First-principles data

Q: What does r2SCAN give for an O atom (bonded to 5 In; 2.93 Å from the defect) at an O vacancy with one H 2.1 Å away (charge -1; as H on metal; the missing O was bonded to 3 In; the metals nearest to the vacant site are In at 1.6 Å, In at 1.8 Å, In at 2.1 Å, In at 3.6 Å and In at 3.8 Å) in amorphous In2O3 (remark: not checked against measurements; a learned potential made the glass; it may ionize in a larger cell; metals trap two of the electrons, and in HSE06 such forms are almost never as stable as charge +1; without the cell's charged background, about 0.2 eV higher per unit of positive charge; with the core hole its sign may differ)?
A: The initial-state oxygen 1s core-electron binding energy minus its mean value in the film without defects is 0.23 eV and the initial-state oxygen 1s core-electron binding energy minus that of the same atom without the defect is -0.04 eV.

Q: What does r²SCAN on HSE06 geometries give for a vanadium-on-Hf substitution in HfSiO$_4$ [I4$_1$/amd] (charge -2, spin 3/2, about C2v symmetry, nucleus: O with 1 Si at 1.60 Å, 1 V at 2.12 Å and 1 Hf at 2.16 Å, 2.12 Å from the atom with the most spin, mean of 2 alike) (remark: in a test radical the isotropic part was over 25% off the all-electron value)?
A: The a$_{iso}$(¹⁷O) is 2.41 MHz and the axial component of the ¹⁷O hyperfine tensor, (A∥ − A$_{iso}$)/2 is 0.20 MHz.

Q: What does r²SCAN+rVV10 give for α-quartz SiO2(0001) with 9.7 F per nm², after adsorbing 5.6 HF per nm² (1.44 nm² cell) (remark: a rebuilt layer, which a real surface needn't reach)?
A: The mean QTAIM (Bader) atomic charge in the starting surface, surface Si subsequently bonded to 1 added F is 3.37 e, the mean QTAIM (Bader) atomic charge of surface Si in the modified surface, 1 added F attached is 3.38 e, the mean d(Si–O) of intact back bonds, pre-modification, surface Si receiving 1 added F is 1.610 Å and the mean Si–O back-bond length after modification, intact back bonds of surface Si bonded to 1 added F is 1.603 Å.

Q: What does r2SCAN give for Mg at the Σ3 (112)[1-10] symmetric tilt grain boundary in bcc W (one solute atom per 0.74 nm²) (remark: this method missed its lab check)?
A: The minimum segregation energy over all sites, relative to a substitutional site in bulk W (negative if bound) is -0.12 eV.

Task: estimate the r2SCAN result for a Sn-on-Al substitution in sapphire (Al$_2$O$_3$) (net spin moment: 1 μB for charge 0, 0 μB for charge -1) (remark: one charge is never the lowest (negative U); such energies were too low in their lab check).
Answer: vertical emission energy for radiative electron capture at charge state 0 0.68 eV, E$_{opt}$ (vertical), electron photoionization to the conduction band from charge -1 3.64 eV, vertical photoluminescence energy for hole capture at charge -1 3.51 eV and vertical hole photoionization energy of the defect in charge state 0 6.47 eV

Q: What does HSE06 give for a pair made of an In-on-Hf substitution and a Nb-on-Hf substitution in m-HfO$_2$ (charge +1, spin 1/2, about C1 symmetry, nucleus: In with 7 O at 2.09 to 2.34 Å, part of the defect, 2.21 Å from the atom with the most spin) (remark: the isotropic part lacks core polarization)?
A: The indium-115 isotropic HFC constant is -68.9 MHz and the axial hyperfine parameter b for indium-115 (with A∥ = a + 2b) is -1.71 MHz.

Q: What does HSE06 give for a pair made of an Al-on-Mg substitution and the Mg vacancy in magnesium oxide MgO [Fm$\bar{3}$m] (charge +1, spin 1, about C2v symmetry, nucleus: Al with 6 O at 1.91 to 2.05 Å, part of the defect, 3.58 Å from the atom with the most spin) (remark: the isotropic part lacks core polarization)?
A: The ²⁷Al Fermi contact coupling A$_{iso}$ is -0.89 MHz and the axial part b of the aluminum-27 hyperfine interaction (A∥ = A$_{iso}$ + 2b) is 0.21 MHz.

Q: What does DD-r²SCAN give for a pair made of a substitutional Si impurity and interstitial H in C [Fd$\bar{3}$m] (total spin moment of 1 μB in the 0 charge state and 0 μB in the -1 charge state, with a metastable structure in the -1 charge state) (remark: the pair isn't bound at some charges)?
A: The acceptor ionization energy (0/1-) is 3.98 eV and the (0/1-) defect level below the bottom of the conduction band is 1.60 eV.

Task: estimate the r2SCAN result for an O atom (bonded to 2 In and 2 Ga at 1.91 to 2.41 Å) in amorphous InGaO_x (In/Ga = 1/5) (undefected host, quenched structure no. 4) (remark: such values missed their lab check; a learned potential made the glass; the sign means little, as η is near 1).
Answer: electric quadrupole coupling constant C_Q of the O-17 nucleus -1.86 MHz and EFG asymmetry parameter η 0.96

Task: estimate the r2SCAN result for F-43m GaAs containing 6.9×10²⁰ cm⁻³ of Sb_As defects (3.12% of As sites) (without spin-orbit coupling, periodic arrangement of neutral dopant atoms, undoped bulk r2SCAN cell dimensions) (remark: the same calculation in HSE06 missed its lab check).
Answer: theoretical change in the gap between the host-like VBM and CBM on doping -0.010 eV

Q: What does B3LYP-D4/C-PCM give for the first transition state in the aqueous cleavage of the Si-Ge bond of Si(OH)3-GeH3 (a cluster model of SiGe) by OH⁻ with N(CH3)4⁺ (3 further explicit waters, etchant at 1 mol/L, its parts already together, associative path; at this point: Si-O forms)?
A: The silicon–germanium separation along the bond to the leaving group is 2.385 Å, the magnitude of the imaginary frequency ν‡ is 143 cm⁻¹, the length of the forming Si–O bond is 2.443 Å and the angle between the incoming and leaving groups at the reaction center is 78 deg.

Q: What does TASK on r²SCAN geometries give for rhombohedral InGaZnO$_4$ (R3m) with V substituting for 11.1% of the Zn (1.4×10²¹ dopants per cm³) (crystal with separate Ga and Zn layers, neutral dopants in a periodic supercell, undoped r2SCAN lattice parameters, without SOC) (remark: not checked against measurements; one dopant per cell can't show mixed charge states)?
A: The number of free electrons per dopant atom is 1.

Q: What does LAK ΔSCF on r²SCAN geometries give for an In atom (with a share of the trapped electrons; neighbours O at 2.18, 2.18, 2.18 and 2.31 Å; nearest metal In at 2.84 Å; 3.67 Å from the defect) at an O vacancy holding one H (charge -1; as H on metal; the missing O was bonded to 1 In, 1 Ga and 1 Zn; nearest metals Zn at 1.9 Å, Ga at 1.9 Å, In at 2.2 Å, Ga at 3.2 Å and In at 3.7 Å) in amorphous In-Ga-Zn oxide (In:Ga:Zn = 3:2:1) (remark: not checked against measurements; a learned potential made the glass; metals trap two of the electrons, and in HSE06 such forms are almost never as stable as charge +1; without the cell's charged background, about 0.2 eV higher per unit of positive charge)?
A: The core-electron binding energy shift ΔCEBE of In 3d from the In mean in the defect-free film is -0.07 eV.

Task: estimate the PBE0-D3(BJ)//ωB97X-D3(BJ) result for the gas-phase protolysis TiCpCl3 + HCOOH → Ti(HCOO)Cl3 + CpH (remark: the same calculation in ωB97M-V missed its lab check on transition metals' reaction enthalpies).
Answer: Δ$_r$H(298 K) 56.8 kJ mol⁻¹

Task: estimate the RPBE//r²SCAN+rVV10 result for the reaction Ga* + Cl* + CH3COOH(g) → Ga(CH3COO)* + HCl(g) at a top Ga atom (originally bonded to 3 N and 2 Cl) on GaN(0001), with three Cl for every four top Ga atoms (1.05 nm² cell) (remark: not checked against measurements; the polar slab has an unscreened field).
Answer: reaction energy of the ligand's uptake -0.12 eV

Q: What does optB86b-vdW give for a parallel bilayer of MoSi2N4 sliding from AbBcBbA BcCaCcB to AbBcBbA CaAbAaC stacking (under a vertical pressure of 2 GPa, sites lettered from the bottom, anions in capitals) (remark: not checked against measurements)?
A: The lattice constant a (taken from the isolated layer and kept fixed) is 2.903 Å, the Δ(V$_{vac}$,top − V$_{vac}$,bottom) is -402.2 mV, the switchable out-of-plane polarization P_2D (half the absolute change in dipole per area) is 1.781 pC/m, the ideal interlayer shear strength is 760 MPa, the 2D elastic stiffness constant C$_{11}$ of the monolayer is 539.1 N/m and the 2D elastic stiffness constant C$_{12}$ of the monolayer is 155.6 N/m.

Q: What does r2SCAN give for yttrium on hafnium's site in a stack of monoclinic HfO$_2$(010) sandwiched between TiN(001) electrodes with 7.5 more oxygen atoms per nm² (interface #1, 3.1 Å from the electrode's outermost atomic layer, in the monoclinic phase of HfO$_2$, CN = 7 (O), 9.4×10¹³/cm²) (remark: one site in one model)?
A: The number of electrons the electrode gains from the defect, from Bader analysis is -0.31, the closest-neighbor bond length of the Y atom, to O is 2.180 Å and the q$_B$(Y), the net Bader charge is 2.22 e.

Q: What does PBEsol (partly with r²SCAN force constants) + T-matrix and Boltzmann transport give for interstitial P in diamond-cubic Ge (defects of charge -1 at 1 × 10²⁰ cm⁻³, no scattering by free electrons or holes) (remark: the same calculation in r2SCAN missed its lab check on dopants that give free carriers; rough, as its electronic state depends on the k-points; the host's gap nearly or wholly closes in this functional; rough, as an atom is too loosely held to be harmonic; sensitive to a small gap between the defect's levels)?
A: The κ$_{lat}$ at 300 K with defect-induced IFC changes alone (defect mass set to zero) is 22.1 W/mK.

Q: What does RPBE//rev-vdW-DF2 give for the reaction AlH(CH3)2* → Al(CH3)2* + H* on Al-terminated RuAl(100) precovered with 11.2 CO per nm² (1.07 nm² cell) (remark: the surface itself rearranges; the layer rearranges into a higher form than its reference, and a lower one may exist)?
A: The apparent activation barrier, referenced to the gas-phase reactant is 3.62 eV.

Q: What does HSE06 on r²SCAN geometries give for an O atom (of a hydroxyl; neighbours In at 2.24 Å (which has 6 O), In at 2.25 Å (5 O), Zn at 2.27 Å (5 O); H at 0.970 Å; 0.97 Å from the defect) at interstitial H (charge +1; as a hydroxyl; nearest metals In at 2.6 Å, In at 2.6 Å, Zn at 2.7 Å, Zn at 2.7 Å and In at 3.0 Å) in amorphous In-Ga-Zn oxide (In:Ga:Zn = 5:1:6) (remark: such values missed their lab check; a learned potential made the glass)?
A: The electric quadrupole coupling constant C_Q of the O-17 nucleus is -6.29 MHz and the EFG asymmetry parameter η is 0.79.

Q: What does PBE0-D3(BJ)//ωB97X-D3(BJ) give for the gas-phase oxidative addition RuCl2(CO)2 + N2H4 → Ru(NH2)2Cl2(CO)2 (remark: the same calculation in ωB97M-V missed its lab check on transition metals' reaction enthalpies)?
A: The Δ$_r$H(298 K) is -70.5 kJ mol⁻¹.

Q: What does r2SCAN give for Ni_Si at the Si core of the basal-plane 90° Shockley partial dislocation in SiC [P6$_3$mc] (4H polytype, Burgers vector 1/3⟨1-100⟩, line along ⟨11-20⟩, glide plane (0001), core structure: glide set, with the single-period reconstruction, one defect per 12.3 Å of line)?
A: The Ni nearest-neighbour distance at the dislocation core (q = -1) is 1.90 Å, the Löwdin Q(Ni), core site, charge state -1 is 0.85 e, the Hirshfeld μ(Ni), core site, charge state -1 is 0.67 Bohr magnetons, the lowest-energy site to core center distance (q = -1) is 1.2 Å and the excess Voronoi volume, in the undecorated dislocation core, of the lowest-energy site for defect charge -1 is 13.2 %.

Q: What does PBEsol (partly with r²SCAN force constants) + T-matrix give for an In-on-Ga substitution in beta-Ga$_2$O$_3$ (Ga_oct site, q = 0) (remark: not checked against measurements)?
A: The frequency of the lowest phonon-scattering resonance, sharp or broad, determined from scattering phase shifts is 3.0 THz.

Task: estimate the rev-vdW-DF2 result for CH$_3$ on the (110) surface of molybdenum precovered with 2.9 (CH$_3$)$_3$CN species per nm² (lateral cell area: 1.75 nm²) (remark: this method missed its lab check on clean surfaces; the clean surface's cell may differ in width).
Answer: change in E$_{ads}$ with respect to the pristine surface (positive = less strongly bound) 0.13 eV